First-principles data

According to PET-MAD-S 1.6 (machine-learned potential), cadmium tin sulfide (Cd4SnS5) in I4/mmm, #139 has a volume of 20.9 Å³ per atom. According to DFT-r2SCAN, CaSnF6 in Fm-3m has a volume of 18.7 Å³ per atom.